| Formula | Symmetry | Case | Functional | Result |
|---|---|---|---|---|
| Sr5In2N4 | Cmce | - | r2SCAN meta-GGA | intraband plasma frequency 2.04 eV; root mean square (RMS) electron velocity on the Fermi surface 4.68 ×10⁵ m/s; product of resistivity and mean free path 59.6 ×10⁻¹⁶ Ω m²; minimum plasma energy ħω_p 0.22 eV; ωp,max 3.46 eV; figure of merit ρλ along the optimal transport axis 20.6 ×10⁻¹⁶ Ω m² |
| YFe2Co9 | P4/mbm | - | r2SCAN+SOC | orbital moment per Y atom (M ∥ c) -0.017 Bohr magnetons; orbital moment per Fe atom (M ∥ c) 0.071 Bohr magnetons; Y orbital magnetic moment (spin quantization axis along a) -0.021 Bohr magnetons; Fe orbital magnetic moment (spin quantization axis along a) 0.075 Bohr magnetons |
| NiRuRh2 | P4/mmm | - | r2SCAN+SOC | orbital moment per Ru atom (M ∥ c) 0.009 Bohr magnetons; orbital moment per Rh atom (M ∥ c) 0.019 Bohr magnetons; Rh orbital magnetic moment (spin quantization axis along a) 0.016 Bohr magnetons |
| TiNiIr2 | P4/mmm | 193Ir Mössbauer spectrum | r2SCAN meta-GGA | Ir quadrupole splitting 2.13 mm/s; Ir-site Vzz 13.7 ×10²¹ V/m²; asymmetry parameter of the electric field gradient at Ir 0.19 |